Computed values

ZnGa3Y4 in Imm2
functional: PBEsol
E_f: -0.3 eV per atom

Hf4InGeN2 in P-6m2
functional: PET-OMat-S (machine-learned potential)
E_f: -1.1 eV per atom

KRbCl2F2 in Cmcm
functional: mBEEF
E_f: -2.0 eV per atom

monoclinic Li3SbSe3S in Cm, #8
functional: vdW-DF3-opt2
E_f: -0.8 eV per atom

orthorhombic W-Cu compound WCu3 in Pmm2, #25
functional: BEEF-vdW
E_f: 0.4 eV per atom

cubic Sc-Ni-Ga compound ScNi4Ga in F-43m, #216
functional: SCAN
E_f: -0.4 eV per atom

tetragonal Y-Ag-Al compound Y2AgAl7 in P-4m2, #115
functional: r2SCAN+SOC
remark: doubtful: it includes the strain energy of another functional's geometry
E_f: -0.3 eV per atom

tetragonal lead zinc telluride PbZnTe2 in P-4m2, #115
functional: WC
remark: doubtful: it includes the strain energy of another functional's geometry
E_f: -0.2 eV per atom

triclinic Cu2GaAlSeS3 in P1, #1
functional: r2SCAN
E_f: -0.8 eV per atom

monoclinic Rb2NaRhI5Br in Cm, #8
functional: LDA
E_f: -1.3 eV per atom

rhombohedral LiRuSb2O6 in R3, #146
functional: LDA
remark: doubtful: it relaxed to a cell whose proportions differ from the given one's by over 8%
E_f: -1.6 eV per atom

Au2AgNiIn2 in P-4m2
functional: r2SCAN+rVV10
E_f: 0.0 eV per atom